Relaxed structures from a DFT study of Ni on Ga's site at the Ga core of the 30° Shockley partial in GaP (F-43m)

They can include metastable forms and reference structures, such as a clean host or a free molecule. Learned potentials proposed many of the starting structures, and made any amorphous part.

The defect in the dipole's cell (Ga287NiP288, charge +1, net moment 2 μB), relaxed in r2SCAN:
576
Lattice="20.6184 -18.908 0.9328 19.5518 18.908 -0.8187 0 0 15.4207" pbc="T T T"
P 12.015 9.043 -0.342
Ga 27.624 9.824 -0.274
P 16.533 5.897 -0.173
Ga 25.44 6.677 -0.192
P 18.738 9.035 -0.158
P 25.411 9.032 -0.2
Ga 14.259 9.823 -0.226
Ga 20.966 9.816 -0.152
P 14.282 12.192 -0.206
P 21.074 2.743 -0.057
Ga 16.599 3.54 -0.106
Ga 23.287 3.531 -0.081
P 23.225 5.889 -0.138
Ga 18.764 6.676 -0.141
P 20.967 12.176 -0.123
Ga 16.525 12.972 -0.132
Ga 23.188 12.959 -0.148
P 16.584 15.335 -0.052
P 23.21 15.319 -0.079
Ga 18.828 16.133 -0.026
P 12.473 -0.443 0.141
P 18.978 -0.398 0.073
Ga 14.629 0.396 0.056
Ga 21.194 0.386 0.063
Ga 25.845 -2.746 0.248
Ga 12.495 -2.809 0.276
P 28.17 -6.675 0.393
Ga 10.317 -6.059 0.447
P 30.429 -3.454 0.399
Ga 30.407 -5.843 0.486
P 10.347 -3.745 0.454
P 8.072 -6.743 0.569
Ga 5.862 -2.791 0.683
Ga 32.697 -2.7 0.779
P 5.904 -0.414 0.818
Ga 3.755 0.423 0.921
P 39.625 -0.406 1.056
P 32.855 -0.337 1.112
Ga 37.42 0.399 1.111
Ni 30.862 0.62 1.116
P 4.058 2.771 1.149
Ga 6.329 3.539 1.215
P 6.385 5.902 1.318
Ga 33.169 3.613 1.392
P 33.204 5.958 1.456
Ga 8.639 6.657 1.501
P 9.213 -0.603 1.613
P 10.986 2.695 1.625
P 30.994 2.783 1.579
Ga 28.767 6.718 1.616
P 28.749 9.065 1.635
Ga 10.894 9.852 1.561
Ga 13.214 3.529 1.735
P 13.162 5.891 1.66
P 26.562 5.908 1.73
Ga 15.4 6.677 1.74
P 15.384 9.041 1.715
Ga 24.299 9.813 1.736
P 17.726 2.747 1.845
Ga 26.607 3.551 1.772
P 19.884 5.889 1.795
Ga 22.107 6.673 1.787
P 22.079 9.031 1.772
Ga 17.621 9.82 1.766
P 17.635 12.183 1.795
P 24.294 12.169 1.761
Ga 19.866 12.969 1.815
P 24.409 2.746 1.852
Ga 19.948 3.532 1.857
P 19.915 15.33 1.891
Ga 22.143 16.129 1.876
P 15.655 -0.4 2.036
P 22.347 -0.402 1.992
P 29.091 -0.337 2.017
Ga 11.305 0.372 1.994
Ga 17.866 0.393 1.998
Ga 24.563 0.389 1.966
P 18.011 -16.14 2.106
Ga 20.237 -15.342 2.079
P 20.242 -3.541 2.113
Ga 15.781 -2.758 2.134
Ga 22.467 -2.76 2.119
P 20.298 -12.981 2.157
Ga 15.871 -12.178 2.207
Ga 22.531 -12.195 2.171
P 15.871 -9.823 2.237
P 22.554 -9.832 2.201
Ga 24.791 -9.051 2.247
Ga 18.093 -9.041 2.198
P 18.071 -6.683 2.186
P 24.788 -6.684 2.225
Ga 20.296 -5.9 2.173
P 13.575 -3.561 2.221
P 26.999 -3.525 2.212
Ga 13.615 -5.92 2.26
Ga 27.026 -5.895 2.295
Ga 9.19 -2.891 2.305
Ga 29.236 -2.695 2.261
P 29.279 -9.869 2.394
Ga 11.421 -9.073 2.365
P 11.406 -6.725 2.395
P 31.529 -6.672 2.447
Ga 6.957 -5.962 2.508
Ga 33.777 -5.909 2.639
P 6.974 -3.611 2.557
Ga 7.212 0.389 2.626
P 33.822 -3.536 2.71
Ga 36.085 -2.767 2.809
P 2.727 -0.409 2.854
Ga 0.529 0.404 2.906
P 36.244 -0.397 3.003
Ga 34.042 0.441 3.023
P 7.499 2.707 3.131
P 34.241 2.793 3.298
Ga 32.102 6.715 3.407
Ga 9.78 3.441 3.478
Ga 29.882 3.608 3.485
P 9.775 5.832 3.46
P 29.881 5.952 3.527
P 12.014 9.04 3.514
Ga 12.013 6.659 3.563
Ga 14.255 9.829 3.628
Ga 27.633 9.833 3.573
P 14.273 12.201 3.647
P 14.352 2.741 3.705
P 27.71 2.775 3.713
P 16.528 5.889 3.683
P 23.229 5.892 3.713
Ga 18.761 6.672 3.715
Ga 25.443 6.686 3.66
P 18.74 9.033 3.696
P 25.417 9.041 3.653
Ga 20.968 9.818 3.703
P 20.979 12.181 3.731
Ga 16.517 12.974 3.721
Ga 23.204 12.969 3.705
Ga 27.85 0.425 3.85
P 21.076 2.744 3.793
Ga 16.589 3.529 3.753
Ga 23.287 3.534 3.77
P 16.567 15.338 3.8
P 23.255 15.334 3.773
Ga 18.809 16.132 3.827
P 19.01 -0.402 3.917
P 25.661 -0.405 3.93
Ga 14.477 0.391 3.934
Ga 21.217 0.388 3.902
P 21.332 -16.138 4.001
Ga 16.914 -15.336 4.047
Ga 23.572 -15.342 4.016
Ga 19.119 -2.759 4.03
P 12.233 -0.419 4.038
P 16.963 -12.976 4.122
P 23.64 -12.982 4.102
Ga 19.188 -12.19 4.092
P 19.202 -9.829 4.123
Ga 21.431 -9.046 4.125
P 21.417 -6.685 4.11
Ga 16.956 -5.906 4.115
Ga 23.649 -5.907 4.137
P 16.905 -3.549 4.057
P 23.6 -3.546 4.069
Ga 12.442 -2.772 4.135
Ga 25.833 -2.762 4.104
Ga 25.883 -12.204 4.168
P 25.914 -9.837 4.189
Ga 14.76 -9.053 4.177
P 14.739 -6.699 4.171
P 12.546 -9.851 4.259
Ga 28.158 -9.057 4.296
P 28.167 -6.678 4.251
Ga 10.261 -5.902 4.31
Ga 30.407 -5.863 4.345
P 10.223 -3.511 4.323
P 30.423 -3.471 4.261
P 8.063 -6.722 4.422
Ga 5.935 -2.792 4.532
Ga 32.694 -2.764 4.643
P 6.184 -0.424 4.628
Ga 3.937 0.395 4.743
P 39.551 -0.405 4.909
P 32.949 -0.396 4.97
Ga 37.347 0.406 4.959
P 4.089 2.757 4.994
Ga 6.347 3.528 5.056
P 6.394 5.895 5.161
Ga 33.208 3.626 5.264
P 33.205 5.966 5.325
Ga 8.644 6.656 5.349
Ga 30.958 0.634 5.4
Ga 10.894 9.85 5.417
P 10.945 2.671 5.505
P 30.978 2.917 5.454
P 13.151 5.874 5.52
Ga 28.761 6.716 5.47
P 28.748 9.063 5.481
Ga 13.195 3.505 5.6
Ga 26.59 3.558 5.636
P 19.886 5.888 5.649
P 26.555 5.911 5.584
Ga 15.393 6.668 5.594
Ga 22.108 6.67 5.64
P 15.381 9.035 5.566
P 22.078 9.028 5.627
Ga 17.619 9.817 5.619
Ga 24.297 9.808 5.591
P 17.635 12.181 5.643
P 24.289 12.163 5.622
P 17.731 2.746 5.697
P 24.396 2.746 5.706
Ga 19.952 3.531 5.71
Ga 19.868 12.969 5.663
P 19.92 15.332 5.732
Ga 22.148 16.135 5.714
P 15.676 -0.406 5.833
P 28.967 -0.395 5.845
Ga 17.881 0.391 5.818
Ga 24.515 0.39 5.83
Ga 20.224 -15.341 5.935
P 22.314 -0.407 5.852
P 17.992 -16.139 5.962
P 20.29 -12.981 6.013
Ga 22.523 -12.192 6.027
P 18.068 -6.684 6.046
Ga 20.292 -5.904 6.032
P 13.578 -3.568 6.042
P 20.235 -3.545 5.972
Ga 15.783 -2.763 5.973
Ga 22.458 -2.764 5.977
Ga 11.179 0.363 6.044
Ga 15.873 -12.174 6.067
P 15.869 -9.821 6.099
P 22.549 -9.831 6.056
Ga 24.787 -9.053 6.105
Ga 18.092 -9.041 6.057
P 24.782 -6.688 6.081
Ga 13.618 -5.926 6.099
P 26.987 -3.535 6.073
Ga 29.234 -2.753 6.137
P 29.28 -9.871 6.248
Ga 11.42 -9.08 6.185
P 11.409 -6.732 6.185
Ga 27.02 -5.904 6.155
P 31.529 -6.676 6.308
Ga 6.951 -5.973 6.374
Ga 9.159 -2.889 6.372
Ga 33.777 -5.91 6.504
P 6.951 -3.627 6.451
P 33.815 -3.537 6.589
P 2.751 -0.401 6.638
Ga 36.081 -2.771 6.67
Ga 0.544 0.404 6.703
Ga 7.084 0.407 6.679
P 36.232 -0.401 6.881
Ga 34.033 0.436 6.997
P 7.462 2.735 7.008
P 9.157 -0.597 7.059
P 34.234 2.793 7.179
Ga 9.757 3.461 7.347
P 9.766 5.844 7.318
Ga 32.091 6.738 7.276
Ga 29.856 3.633 7.429
P 29.869 5.974 7.39
Ga 12.01 6.662 7.419
P 12.015 9.04 7.37
Ga 27.624 9.821 7.425
P 16.534 5.896 7.537
Ga 25.438 6.677 7.522
P 25.411 9.031 7.509
Ga 14.259 9.823 7.482
P 14.283 12.192 7.5
P 14.376 2.74 7.558
P 27.691 2.778 7.566
Ga 16.6 3.539 7.604
Ga 23.284 3.531 7.633
P 23.224 5.888 7.571
Ga 18.765 6.675 7.569
P 18.739 9.034 7.551
Ga 20.966 9.816 7.558
P 20.967 12.176 7.586
Ga 16.526 12.97 7.573
Ga 23.188 12.959 7.56
P 16.586 15.333 7.647
P 23.21 15.318 7.629
Ga 27.808 0.43 7.732
P 21.071 2.741 7.652
Ga 18.829 16.133 7.677
P 21.337 -16.14 7.843
P 18.974 -0.4 7.779
P 25.628 -0.405 7.769
Ga 14.631 0.396 7.767
Ga 21.189 0.384 7.767
Ga 16.909 -15.338 7.911
Ga 23.579 -15.346 7.857
P 23.643 -12.985 7.948
P 16.888 -3.542 7.915
P 23.593 -3.55 7.924
Ga 19.106 -2.757 7.887
P 12.475 -0.443 7.851
P 16.961 -12.978 7.982
Ga 19.186 -12.192 7.95
Ga 25.888 -12.215 8.016
P 19.202 -9.832 7.98
P 25.915 -9.845 8.042
Ga 14.751 -9.044 8.035
Ga 21.43 -9.049 7.982
P 14.726 -6.687 8.03
P 21.415 -6.689 7.966
Ga 16.945 -5.901 7.972
Ga 23.645 -5.91 7.993
Ga 12.496 -2.809 7.986
Ga 25.82 -2.761 7.964
P 12.528 -9.818 8.117
P 28.166 -6.681 8.109
P 30.426 -3.47 8.131
Ga 28.158 -9.061 8.151
Ga 10.317 -6.06 8.156
Ga 30.406 -5.86 8.204
P 10.348 -3.746 8.163
P 8.072 -6.745 8.273
Ga 5.863 -2.792 8.392
Ga 32.695 -2.706 8.521
P 5.904 -0.415 8.525
Ga 3.755 0.422 8.626
P 39.623 -0.405 8.746
Ga 37.418 0.401 8.796
P 32.848 -0.351 8.892
P 4.058 2.77 8.857
Ga 6.329 3.539 8.925
P 6.384 5.901 9.028
Ga 33.162 3.615 9.143
P 33.202 5.96 9.18
Ga 8.639 6.656 9.212
P 9.213 -0.604 9.323
P 10.987 2.694 9.335
P 30.952 2.891 9.325
Ga 28.752 6.742 9.331
P 28.743 9.082 9.341
Ga 10.894 9.85 9.274
Ga 13.215 3.528 9.445
P 13.163 5.89 9.371
P 26.557 5.908 9.443
Ga 15.401 6.677 9.449
P 15.385 9.04 9.423
Ga 24.3 9.813 9.446
Ga 26.603 3.549 9.516
P 19.885 5.889 9.506
Ga 22.108 6.672 9.499
P 22.079 9.03 9.482
Ga 17.621 9.82 9.475
P 17.635 12.183 9.503
P 24.294 12.17 9.471
Ga 19.866 12.969 9.523
P 28.883 -0.396 9.648
P 17.727 2.747 9.557
P 24.402 2.746 9.567
Ga 19.95 3.53 9.57
P 19.915 15.331 9.597
Ga 22.143 16.129 9.584
P 15.658 -0.399 9.748
P 22.318 -0.407 9.705
Ga 11.306 0.371 9.704
Ga 17.871 0.392 9.71
Ga 24.521 0.389 9.69
P 18.008 -16.141 9.813
Ga 20.234 -15.344 9.786
P 20.235 -3.545 9.824
Ga 15.782 -2.757 9.845
Ga 22.457 -2.764 9.833
P 20.296 -12.983 9.867
Ga 15.867 -12.176 9.924
Ga 22.528 -12.199 9.881
P 15.869 -9.822 9.95
P 22.55 -9.837 9.912
Ga 18.091 -9.042 9.91
P 18.068 -6.684 9.897
P 24.777 -6.694 9.936
Ga 20.292 -5.903 9.885
P 13.576 -3.56 9.931
P 26.971 -3.544 9.927
Ga 24.785 -9.058 9.958
Ga 13.615 -5.918 9.971
Ga 27.012 -5.908 10.009
Ga 9.19 -2.891 10.014
Ga 29.199 -2.723 9.977
Ga 30.936 0.633 9.956
P 29.279 -9.871 10.106
Ga 11.42 -9.07 10.078
P 11.406 -6.722 10.105
P 31.534 -6.676 10.162
Ga 6.958 -5.964 10.215
P 6.974 -3.612 10.266
Ga 7.209 0.388 10.336
Ga 33.785 -5.916 10.352
P 33.839 -3.551 10.426
Ga 36.104 -2.778 10.518
P 2.727 -0.409 10.557
Ga 0.53 0.404 10.605
P 36.333 -0.417 10.709
Ga 34.146 0.373 10.79
P 7.498 2.706 10.841
P 34.251 2.759 11.016
Ga 32.099 6.729 11.13
Ga 9.779 3.441 11.188
P 9.774 5.831 11.171
P 29.861 6.024 11.25
P 12.015 9.038 11.226
Ga 29.886 3.703 11.269
Ga 12.013 6.658 11.274
Ga 14.258 9.824 11.339
Ga 27.631 9.839 11.287
P 14.353 2.741 11.416
P 27.731 2.761 11.427
P 16.529 5.89 11.393
P 23.23 5.892 11.427
Ga 18.761 6.673 11.426
Ga 25.444 6.687 11.376
P 18.74 9.035 11.407
P 25.416 9.043 11.365
Ga 20.968 9.819 11.413
P 14.278 12.192 11.359
P 20.978 12.182 11.441
Ga 16.521 12.968 11.433
Ga 23.203 12.97 11.415
P 21.078 2.744 11.509
Ga 16.59 3.53 11.464
Ga 23.289 3.533 11.49
P 16.577 15.33 11.513
P 23.253 15.335 11.483
Ga 18.816 16.129 11.538
P 19.013 -0.401 11.635
P 25.618 -0.406 11.646
Ga 14.479 0.391 11.645
Ga 21.22 0.389 11.628
Ga 27.81 0.382 11.595
P 21.333 -16.138 11.707
Ga 23.572 -15.342 11.724
Ga 19.119 -2.758 11.744
P 12.235 -0.418 11.749
Ga 16.907 -15.342 11.759
P 16.965 -12.979 11.833
P 23.641 -12.982 11.811
Ga 19.188 -12.192 11.803
P 19.201 -9.831 11.834
Ga 21.43 -9.048 11.836
P 21.413 -6.688 11.821
Ga 16.957 -5.904 11.826
Ga 23.644 -5.91 11.849
P 23.591 -3.55 11.782
P 16.906 -3.546 11.769
Ga 12.442 -2.771 11.846
Ga 25.818 -2.759 11.822
Ga 25.884 -12.203 11.878
P 25.916 -9.836 11.899
Ga 14.762 -9.046 11.89
P 14.741 -6.693 11.882
P 12.549 -9.839 11.972
Ga 28.16 -9.052 12.007
P 28.172 -6.672 11.96
Ga 10.261 -5.899 12.021
P 10.223 -3.509 12.033
P 30.441 -3.448 11.963
P 8.062 -6.717 12.133
Ga 30.412 -5.84 12.051
Ga 5.934 -2.793 12.242
P 6.18 -0.425 12.338
Ga 32.735 -2.737 12.357
Ga 3.931 0.395 12.453
Ga 31.025 0.63 12.451
P 39.585 -0.41 12.621
P 33.078 -0.414 12.735
Ga 37.394 0.404 12.676
P 4.087 2.758 12.704
Ga 6.346 3.528 12.766
P 6.394 5.895 12.872
Ga 33.195 3.615 12.972
P 33.214 5.962 13.033
P 30.997 2.88 13.14
Ga 8.644 6.657 13.059
Ga 10.894 9.856 13.126
P 10.944 2.671 13.215
P 13.151 5.873 13.231
Ga 28.753 6.741 13.199
P 28.744 9.083 13.203
Ga 13.195 3.505 13.31
Ga 26.611 3.548 13.342
P 26.558 5.908 13.297
Ga 15.393 6.668 13.305
P 15.381 9.034 13.278
P 22.078 9.029 13.338
Ga 17.619 9.817 13.331
Ga 24.297 9.81 13.303
P 24.288 12.165 13.333
P 17.731 2.748 13.409
P 24.408 2.748 13.423
Ga 19.952 3.532 13.422
P 19.886 5.889 13.36
Ga 22.109 6.671 13.352
P 17.636 12.18 13.358
Ga 19.868 12.969 13.376
P 19.92 15.332 13.448
Ga 22.148 16.135 13.427
P 15.676 -0.404 13.545
P 29.093 -0.334 13.496
Ga 17.881 0.393 13.533
Ga 20.229 -15.339 13.644
P 22.33 -0.402 13.581
Ga 24.54 0.391 13.569
P 18.003 -16.138 13.669
P 20.295 -12.979 13.723
Ga 22.526 -12.189 13.737
Ga 20.294 -5.901 13.744
P 20.238 -3.542 13.686
Ga 15.783 -2.761 13.685
Ga 22.462 -2.76 13.692
Ga 15.875 -12.172 13.776
P 15.874 -9.818 13.809
P 22.553 -9.828 13.767
Ga 18.094 -9.039 13.768
Ga 24.79 -9.047 13.815
P 18.071 -6.681 13.757
P 24.789 -6.682 13.79
Ga 13.619 -5.922 13.81
P 13.579 -3.565 13.753
P 27.003 -3.52 13.774
Ga 29.24 -2.681 13.817
Ga 11.177 0.363 13.754
Ga 11.42 -9.072 13.898
P 11.409 -6.726 13.896
Ga 27.027 -5.888 13.86
P 29.281 -9.869 13.958
P 31.53 -6.669 14.014
Ga 6.951 -5.973 14.087
Ga 9.158 -2.888 14.083
Ga 33.782 -5.916 14.214
P 6.95 -3.626 14.162
P 33.833 -3.552 14.295
Ga 36.095 -2.772 14.383
P 2.754 -0.401 14.355
Ga 0.549 0.404 14.426
Ga 7.08 0.406 14.39
P 36.306 -0.41 14.6
Ga 34.114 0.409 14.691
P 7.461 2.735 14.718
P 9.156 -0.597 14.769
P 34.258 2.779 14.872
P 9.766 5.844 15.028
Ga 32.096 6.742 14.974
Ga 9.756 3.461 15.057
Ga 29.912 3.614 15.109
P 29.882 5.964 15.095
Ga 12.009 6.663 15.129
P 14.374 2.741 15.269
P 27.728 2.783 15.27
Ga 27.955 0.434 15.434
P 25.728 -0.388 15.49
P 21.338 -16.138 15.556
Ga 16.916 -15.337 15.618
Ga 23.579 -15.345 15.569
P 16.89 -3.54 15.626
P 23.612 -3.537 15.634
Ga 19.108 -2.755 15.599
P 16.969 -12.976 15.688
P 23.644 -12.983 15.658
Ga 19.192 -12.188 15.66
Ga 25.889 -12.212 15.727
P 19.207 -9.828 15.69
Ga 14.753 -9.041 15.744
Ga 21.435 -9.043 15.692
P 14.728 -6.685 15.74
P 21.424 -6.682 15.676
Ga 16.947 -5.899 15.682
Ga 23.656 -5.9 15.702
P 12.531 -9.815 15.825
P 25.918 -9.841 15.752
Ga 28.16 -9.056 15.86
